Simulation summary

| compound | symmetry | case | method | remark | result |
|---|---|---|---|---|---|
| 2H-aluminum nitride | - | Ir atom occupying an Al lattice site (Ir_Al), charge 0, spin 1, about C3v symmetry, nucleus: Al with 4 N at 1.88 to 1.91 Å, 3.21 Å from the atom with the most spin, mean of 3 alike | HSE06 | - | quadrupole coupling eQVzz/h of ²⁷Al 2.72 MHz; field-gradient asymmetry η 0.43; net spin on the atom (in its Voronoi cell) 0.004 electrons; net s spin on the atom (in its PAW sphere) 0.001 electrons; net p spin on the atom (in its PAW sphere) 0.002 electrons |
| alpha-alumina | R3̄c | Zn-Zn pair (Zn_Al–Zn_Al), charge +1, spin 3/2, about C1 symmetry, nucleus: Al with 6 O at 1.83 to 1.98 Å, 1.95 Å from the atom with the most spin | HSE06 | the ground state is unsure | quadrupole coupling eQVzz/h of ²⁷Al 3.15 MHz; field-gradient asymmetry η 0.69; net spin on the atom (in its Voronoi cell) -0.011 electrons; net s spin on the atom (in its PAW sphere) -0.003 electrons; net p spin on the atom (in its PAW sphere) -0.005 electrons; net d spin on the atom (in its PAW sphere) -0.003 electrons |